Crystal	System	Theory	Remark	Log10 of the rate of crossing the barrier in s⁻¹ (from the gas at 1 Torr, per free site, 100 °C)	Log10 of the rate of crossing the barrier in s⁻¹ (from the gas at 1 Torr, per free site, 200 °C)	Log10 of the rate of crossing the barrier in s⁻¹ (from the gas at 1 Torr, per free site, 300 °C)	Log10 of the rate of crossing the barrier in s⁻¹ (from the gas at 1 Torr, per free site, 400 °C)	Log10 of the rate constant of crossing the barrier in s⁻¹ (from the adsorbed state, 100 °C)	Log10 of the rate constant of crossing the barrier in s⁻¹ (from the adsorbed state, 200 °C)
α-cristobalite SiO2(101) with 4.9 single silanols per nm²	reaction O-SiMe(OMe)2* + O3 → O-Si(OMe)2(OOOMe)* (oxidant's insertion; following O-H* + SiMe(OMe)3 → O-SiMe(OMe)2* + MeOH; the grafted Si is bonded to one O of the surface), 1.63 nm² cell	transition-state theory on r2SCAN+rVV10	not checked against measurements; a spin crossing wasn't calculated; one determinant describes ozone poorly; other bonds change too	-7.2	-5.4	-4.1	-3.2	-0.4	2.1